Crystal  Case  Functional  Remark  Hf 4f7/2 core-level shift with respect to the substrate line [eV]
F-terminated amorphous HfO2 (6.7 F nm⁻²)  surface Hf atom (bonded to 5 F and O, and to O of the adsorbate; 1.8 Å below the adsorbate-free surface's top heavy atom) beside intact adsorbed H2O2, coverage 0.84 × 10¹⁴ cm⁻²  PBEsol ΔSCF on r²SCAN+rVV10 geometries  its lab check passed, but had no case like this; one small patch, and a learned potential made the glass; the surface is metastable, as it has a lower form; a bond of the surface opens; less sure for a transition metal in a compound  1.34